Simulation summary

aluminum nitride (P6_3mc), periodically ordered alloy containing 1 C_Al per 8 Al lattice sites, Al7CN8 on the wurtzite lattice, uncharged Cm cell, tensile loading in the [0001] direction, other stresses held at zero
functional: DFT-r2SCAN
remark: the cell distorts with no load, and only one orientation of that was followed
ΔV/V0 at 1% tensile strain: 0.5 %
ΔV/V0 at 2.5% tensile strain: 1.4 %
ΔV/V0 at 5% tensile strain: 2.9 %
ΔV/V0 at 7.5% tensile strain: 4.6 %
ΔV/V0 at 10% tensile strain: 6.3 %
ΔV/V0 at 12.5% tensile strain: 8.4 %

excess chlorine atom in a-Ru37Ta37N26, averaged over supercells, no ZPE correction
functional: DFT-r2SCAN
remark: not checked against measurements; a most stable site has a host atom moved to another place, and a lower one may have been missed; an unconverged hop may be higher; a site's energy may be too low, if the glass itself settled; leaves out a cell with no converged saddle; for H in metallic glasses such barriers are mostly above the measured ones; a learned potential made the glass
diffusion barrier: 3.41 eV

amorphous SiO2 with a surface OH density of 4.1 nm⁻², band of the Si-O stretch of OH bonded to Si (the 3rd highest in wavenumber of 3 such; 2 modes per cell) at the reacting site after the step O-SiHCl2* + H2O → O-SiHCl(OH)* + HCl (earlier: SiHCl3 binds at O-H and loses Cl as HCl), 1.5 nm² supercell
functional: DFT-PBEsol
remark: such values missed their lab check in r2SCAN+rVV10; one small patch, and a learned potential made the glass; the product may have lower forms
harmonic vibrational frequency (intensity-weighted average): 914 1/cm

beta-silicon nitride, antisite Si on the N sublattice adjacent to Hf substituting for Si, charge -2, spin 1/2, on the N site with 3 Si at a mean 1.74 Å, about C1 symmetry, nucleus: Hf with 4 N at 2.07 to 2.93 Å, part of the defect, 2.78 Å from the atom with the most spin
functional: DD-PBE0 on HSE06 geometries
remark: the isotropic part lacks core polarization
¹⁷⁷Hf Fermi contact hyperfine interaction: 66.2 MHz
¹⁷⁷Hf anisotropic hyperfine parameter b (A∥ = a + 2b): 8.63 MHz

gaseous LaCp2(SH)⁺, doublet, cation of: bis(cyclopentadienyl)(sulfanyl)lanthanum
functional: ωB97X-D3(BJ)
zero-point vibrational energy: 4.844 eV

molybdenum (Im-3m), interstitial-substitutional N-P pair (P on the Mo site), 108-atom host supercell
functional: RPBE on rescaled r2SCAN geometries
remark: not checked against measurements; the interaction reaches far, so further shells and periodic images may matter; only an order of magnitude, with no vibrational entropy
log₁₀ K_pair at 100 °C (dilute-limit equilibrium ratio of pair concentration to the product of isolated-solute concentrations, all per host atom): 8.5
log₁₀ K_pair at 400 °C (dilute-limit equilibrium ratio of pair concentration to the product of isolated-solute concentrations, all per host atom): 4.9

reaction Ir(acac)(CO)2* → Ir(CH3C(O)CC(CH3)O)(CO)2* + H* on Ir(211) precovered with 7.7 CO per nm², 1.82 nm² cell, acac: acetylacetonate
functional: optB88-vdW//rev-vdW-DF2
remark: the same calculation in rev-vdW-DF2 missed its lab check on clean surfaces' barriers; the barrier may be far too high, as the path may not begin at the reactant's lowest pose
Ea,app (from the gas-phase reactant): -1.19 eV
difference in gas-referenced transition-state energy between the covered and clean surfaces (covered − clean): 1.93 eV

the aqueous cleavage of the Si-O bond of Si(OH)2-O in the ring Si(OH)2O(SiH2O)3 (a cluster model of SiO2) by HF, 3 further explicit waters, etchant at 1 mol/L, associative path
functional: r2SCAN-D4/SMD//B3LYP-D4
remark: this method missed its lab check
ΔG_TS1 vs. isolated reactants (Si–F bond making plus 3 H transfers, T = 25 °C): 49.2 kJ/mol
ΔG for forming the first intermediate, an adduct, from the separate reactants at 25 °C: 16.6 kJ/mol
relative Gibbs energy of the adduct INT2 (25 °C, separated reactants as zero): 29.6 kJ/mol
TS3 free energy referenced to the free reactants (H transfer, 25 °C): 37.4 kJ/mol
G(INT3, adduct) − G(separated reactants) at 25 °C: 42.9 kJ/mol